## Na2Cu2SeS [P-6m2]
hybrid DFT (HSE06) results
theoretical Eg (direct): 1.22 eV
theoretical band gap with SOC: 1.18 eV

## Li₂Ta₂OSeF₈ [P4/n, no. 85]
r2SCANh results
theoretical Eg (direct): 4.03 eV
crystal density: 4.66 g/cc

## SiAsS [Pnma]
hybrid DFT (HSE06) results
theoretical Eg (direct): 1.68 eV

## Zn₁₀Ge₄Si₅P₁₆Te₄ [I-4, no. 82]
r2SCANh results
theoretical Eg (direct): 1.94 eV
theoretical band gap with SOC: 1.71 eV
crystal density: 4.27 g/cc
energy relative to the most stable decomposition products: 38 meV/atom